DFT results

Compound	Space group	System	Theory	Remark	Result
OsAl intermetallic	#221	Al randomly substituted for Os, 6.1 defects per 100 lattice sites, i.e. 12% of the Os sublattice	DFT-PBEsol	-	typical distance from Os to the nearest Os 2.98 Å; typical distance from Os to the nearest Al 2.54 Å; typical distance from Al to the nearest Al 2.70 Å
sublimation 1/2 Zr2(dmap)2(OiPr)6(s) → ZrC14H33NO4(g)	-	molecular crystal, P$\bar{1}$, Z = 2 (primitive cell), ordered model of the disordered structure	r²SCAN-D4//rev-vdW-DF2	the same calculation in rev-vdW-DF2 missed its lab check on differences between like compounds	static sublimation energy (no vibrations) 153.7 kJ/mol; sublimation enthalpy at 298 K (estimated as the static energy minus 2RT) 148.7 kJ/mol
amorphous InGaZnO4 (cooled at 270 K/ps)	-	O atom (bonded to 1 In, 1 Ga and 1 Zn at 1.91 to 2.05 Å), defect-free, quenched sample 8	DFT-r2SCAN	such values missed their lab check; a learned potential made the glass	quadrupole coupling C_Q of ¹⁷O 4.96 MHz; field-gradient asymmetry η 0.89
the transition state in the aqueous cleavage of the Hf-O bond of Hf(OH)2F-OHf(OH)3 (a cluster model of HfO2) by OH⁻	-	3 further explicit waters, etchant at 1 mol/L, hydrolysis; at this point: Hf-O breaks	ωB97M-V/SMD//B3LYP-D4	-	Hf-O Wiberg bond order (bond to the leaving group) 0.07; intrinsic atomic orbital charge on the central Hf 1.80 e; intrinsic atomic orbital charge on the leaving O -0.90 e
wurtzite GaN with O on 6.25% of the anion sites and compensating vacancies on 2.08% of the cation sites	-	stress-free, Ga47N45O3 cell	r²SCAN+rVV10	-	mean Bader charge of Ga 1.68 e; mean Bader charge of N -1.67 e; mean Bader charge of O -1.33 e
nickel monoaluminide	#221	under uniaxial tension along [111], all other stress components relaxed	DFT-r2SCAN	-	strain energy (at 1% tensile strain) 1.1 meV/atom; strain energy (at 2.5% tensile strain) 6.7 meV/atom; strain energy (at 5% tensile strain) 24.8 meV/atom; strain energy (at 7.5% tensile strain) 51.7 meV/atom; strain energy (at 10% tensile strain) 85.1 meV/atom; strain energy (at 12.5% tensile strain) 123.1 meV/atom
unsupported (111) nanosheet comprising 3 cationic layers of orthorhombic Pca21-HfO$_2$	-	P$_s$ along c, 1 × (F⁻ adsorbed on the + face, F replacing O on the − face) per cell of area 45 Å²	r²SCAN+rVV10	not checked against measurements	effective coordination number in cation layer 1 (counted from the polarization's positive face) 5.9; effective coordination number in cation layer 2 (counted from the polarization's positive face) 6.8; effective coordination number in cation layer 3 (counted from the polarization's positive face) 5.9
one added water molecule (whole or as two hydroxyls) in amorphous In-Ga-Zn oxide (In:Ga:Zn = 1:4:1)	-	at a site beside a void where it rests at charge 0 as two hydroxyls, with O bonded to Ga at 2.01 Å, In at 2.11 Å, and O bonded to Ga at 1.93 Å, In at 2.33 Å	HSE06 (relaxed in HSE06)	a learned potential made the glass; not checked against measurements, and a related check on crystals missed; one site in one model	energy as two hydroxyls less that as the whole molecule -0.67 eV
boron nitride	#216	nearest-neighbor Si$_{B}$–H$_{i}$ pair, ground-state configuration in each charge state	DFT-HSE06	not checked against measurements	relaxation volume (charge 0) 9.6 Å³; slope of the formation energy with tensile biaxial strain in the (001) plane (charge 0) -376 meV/%; slope of the formation energy with tensile strain under uniaxial stress along [110] (charge 0, minimum over orientations) -216 meV/%; slope of the formation energy with tensile strain under uniaxial stress along [110] (charge 0, maximum over orientations) -163 meV/%
interstitial H in amorphous In-Ga-O with an In/Ga atomic ratio of 1/5	-	averaged over O sites coordinated by 2 Ga	DFT-r2SCAN	a learned potential made the glass; not checked against measurements	energy relative to the average O site (charge +1) -0.58 eV
clean Si(001)-2×1	-	reaction PH2C(CH3)3(g) → PHC(CH3)3* + H* (dissociative adsorption) at neighbouring atoms of two dimers in one row (bare Si and bare Si), 2.36 nm² cell	HSE06-D3(BJ)//r²SCAN+rVV10	not checked against measurements; the path was followed in a higher electronic state	reaction energy (from the separated reactants to the product) -2.39 eV
clean anatase TiO$_2$(101)	-	surface O atom (bonded to 2 Ti, and to Hf of the adsorbate; level with the adsorbate-free surface's top heavy atom; one of 2 alike) beside the adsorbed product of the step HfCl3* → HfCl2* + Cl* (earlier: HfCl4 dissociates at its bond to Cl), adsorbed at an areal density of 0.86/nm²	r²SCAN ΔSCF on r²SCAN+rVV10 geometries	its lab check passed, but had no case like this; the product may have lower forms	core-level O 1s binding energy (from the vacuum level of the adsorbate-free surface, calibrated to one measured line) 536.06 eV; core-level O 1s binding-energy shift (relative to the substrate's own line) 0.48 eV; initial-state part of the O 1s shift (relative to the substrate's own line) 0.18 eV; final-state (screening) part of the O 1s shift (relative to the substrate's own line) 0.30 eV
palladium monosilicide	#62	Pd$_{Si}$	RPBE + dilute-defect thermodynamics	not checked against measurements	effective (Arrhenius) formation energy at 300 °C (stoichiometric crystal) 1.60 eV; effective (Arrhenius) formation energy at 300 °C (0.2 at.% excess Pd) 0.11 eV; effective (Arrhenius) formation energy at 300 °C (0.2 at.% excess Si) 2.86 eV
zincite (zinc(II) oxide)	-	nearest-neighbor Na$_{Zn}$–Si$_{Zn}$ pair, charge +1, atom: Si with 4 O at 1.63 to 1.67 Å, part of the defect	HSE06 ΔSCF on r²SCAN geometries	such values missed their lab check; the frozen core may make Si's shifts 10 to 20% too large	core-level Si 2p binding-energy shift (relative to Si on Zn's site at charge +2) -0.48 eV
gaseous [AlHMe2]2	-	-	PBE0-D3(BJ)	-	Al-H distance (centre to ligand) 1.747 Å; Al-C distance (centre to ligand) 1.951 Å; intrinsic atomic orbital charge on the central Al 0.96 e; Bader charge on the central Al 2.30 e; distance between the two central atoms 2.612 Å
isolated Ne⁰–Ir⁰ atom pair	-	lowest unrestricted SCF solution located	scalar-relativistic r²SCAN	-	net number of unpaired spins (0.25 Å apart) 1; net number of unpaired spins (0.3 Å apart) 1; net number of unpaired spins (0.35 Å apart) 1; net number of unpaired spins (0.4 Å apart) 1; net number of unpaired spins (0.45 Å apart) 1; net number of unpaired spins (0.5 Å apart) 1
Ir on W's site in amorphous Ru46W28N26	-	mean over sites	RPBE on r²SCAN geometries	not checked against measurements; a learned potential made the glass; only 2 sites gave a value	substitution energy (against bulk Ir and bulk W) 1.11 eV
NbSi2	P6222	free-standing 0.45 nm diameter [10-10] nanowire, 9 atoms per repeat, as Nb3Si6	RPBE on rescaled r²SCAN geometries	this method missed its lab check on elements' work functions; partly reconstructed from the ideal cut	work function 4.44 eV
gas-phase negative ion formation via e⁻ + SbF$_4$ → SbF$_3$ + F⁻	-	-	r²SCAN-D4//ωB97X-D3(BJ)	not checked against measurements	thermochemical threshold energy at 0 K -1.40 eV
otherwise clean Si(001)-2×1 with one Sb atom at the nearest like top-layer site not bonded to the site	-	reaction Cl* + H* → HCl(g) (recombinative desorption) at the two atoms of one dimer (Si-Cl and Si-H), 2.36 nm² surface cell	transition-state theory on rev-vdW-DF2//r²SCAN+rVV10	r2SCAN+rVV10 missed its lab check on barriers; the products lie above the transition state; the saddle may be that of another motion	log10 of the rate constant of crossing the barrier in s⁻¹ (400 °C) -3.7; log10 of the rate constant of crossing the barrier in s⁻¹ (600 °C) 0.5; log10 of the rate constant of crossing the barrier in s⁻¹ (800 °C) 3.2; log10 of the rate constant of crossing the barrier in s⁻¹ (1000 °C) 5.0
product complex of the gas-phase oxygen transfer MoCl4 + N2O → MoOCl4 + N2	-	in the S = 1 spin state	ωB97M-V//ωB97X-D3(BJ)	not checked against measurements	enthalpy at 298 K relative to the separated reactants -165.5 kJ/mol
adsorbed CH$_3$C(C)CH on Al/Sc-terminated Al$_3$Sc(111)	-	-	r²SCAN+rVV10//rev-vdW-DF2	the same calculation in rev-vdW-DF2 missed its lab check	formation energy (against CH4(g) and H2(g)) 4.48 eV
gas-phase ion-pair formation e⁻ + GeMeF → GeF⁺ + CH3⁻ + e⁻	-	-	CCSD(T)//ωB97X-D3(BJ)	not checked against measurements	thermochemical threshold energy at 0 K 10.23 eV
reaction Mo(CH3C(CH2)(CH3)N)* → Mo* + CH3C(CH2)(CH3)N* on Si-terminated hexagonal MoSi2(10-11)	-	-	harmonic transition-state theory on rev-vdW-DF2	this method missed its lab check on barriers; the saddle has no imaginary mode on a rigid slab; the surface itself rearranges; the barrier may be too low, as DFT didn't follow the whole path; a much lower path may exist	log10 of the forward rate constant in s⁻¹ (200 °C) -4.9; log10 of the forward rate constant in s⁻¹ (300 °C) -1.9; log10 of the forward rate constant in s⁻¹ (400 °C) 0.2; log10 of the backward rate constant in s⁻¹ (300 °C, per site at unit coverages) 5.0
parallel bilayer of HfS2 on H-MoTe2 in AbA BcA stacking	-	registry given bottom first, anions in caps, strained to a shared lattice constant a	optB86b-vdW	not checked against measurements; rough, as the gap is nearly or fully closed; sensitive to the choice of valence shells	interlayer spacing between the facing atomic planes 3.166 Å
5-layer stack of WS2 in AbA BcB CaC BcB CaC stacking	-	site order: bottom to top, uppercase = anion	DFT (LDA)	not checked against measurements	mean electrostatic potential at layer 2's atoms minus layer 1's (from the bottom) -66.8 mV; mean electrostatic potential at layer 3's atoms minus layer 2's (from the bottom) -77.5 mV; mean electrostatic potential at layer 4's atoms minus layer 3's (from the bottom) 76.7 mV; mean electrostatic potential at layer 5's atoms minus layer 4's (from the bottom) -90.3 mV
Au single atom on pristine 2D hexagonal bilayer SiO$_2$, free-standing	-	-	rev-vdW-DF2 on r²SCAN+rVV10 geometries	the same calculation in r2SCAN+rVV10 missed its lab check	binding energy (at its deepest site, against the free atom, positive if bound) 0.34 eV; energy relative to the free atom (at the transition state for passing through) 0.47 eV
F-for-O substitution in a monoclinic ZrO$_2$(010) stack with TiN(001) electrodes on both sides	-	within the monoclinic ZrO$_2$ layer, d = 9.8 Å from the electrode's outermost plane, interface 1, 3 Zr neighbours, 9.2×10¹³ cm^-2	DFT-r2SCAN	one site in one model; includes a wider rearrangement of the stack; not checked against measurements	formation energy at the electrode's Fermi level (against F2 molecules and O2 molecules) 0.51 eV
hole-induced peroxide defect (self-trapped holes, net charge +2) in amorphous In-Ga-Zn oxide of atomic ratio In:Ga:Zn = 2:1:2	-	charge +2, as a peroxide ion, with O bonded to In at 2.21 Å, In at 2.31 Å, Zn at 2.42 Å, and O bonded to Ga at 2.06 Å, Zn at 2.19 Å, Zn at 2.20 Å	DFT-r2SCAN	a learned potential made the glass; the holes would rather be in the valence band	O-O bond length 1.505 Å; highest harmonic wavenumber of the defect's atoms, with the host held 812 cm-1; mean Bader charge of that O -0.71 e
dissociation step *CHCCHCHCCHO → *CHCCHCHC + *HCO on the (110) facet of W	-	-	r²SCAN+rVV10//rev-vdW-DF2	not checked against measurements	reaction energy (each species adsorbed separately) -0.55 eV
Al$_7$BN$_8$	#8	W$_{Al}$, ordered alloy, Wyckoff position 4b, coordinated by 4 N at an average distance of 1.90 Å	DD-RSH-CAM	-	distance from the W atom to its nearest neighbour, N (charge 0) 1.98 Å; displacement of the W atom from the lattice site (charge 0) 0.21 Å; distance from the W atom to its nearest neighbour, N (charge -1) 2.03 Å; displacement of the W atom from the lattice site (charge -1) 0.30 Å; distance from the W atom to its nearest neighbour, N (charge -2) 2.11 Å; displacement of the W atom from the lattice site (charge -2) 0.34 Å
an O vacancy near the interface of amorphous HfO2 on amorphous InGaZn4O7	-	1.0 Å into the amorphous HfO2 from interface 1, at a site bonded to 2 Hf + 1 Zn, Fermi level at the VBM of amorphous InGaZn4O7, against O2 molecules	DFT-r2SCAN	one site in one model; the defect moves or rebonds away from this site; not converged with the cell's size; a lower structure may be missing; not checked against measurements	formation energy (charge +2) -0.50 eV